DFT results

| Compound | Symmetry | Theory | Result |
|---|---|---|---|
| V3MnNi8 | Fmmm | r²SCAN | bulk modulus B0 211 GPa |
| FeTa3O6F6 | R-3 | r²SCAN+U+rVV10 | ΔEf -3.1 eV atom⁻¹ |
| CoAl2Si | P21/c | r²SCAN | volume 13 Å³/atom |
| Cu3HgMnSbO6 | C2 | r²SCAN+U | ΔEf -1.1 eV atom⁻¹ |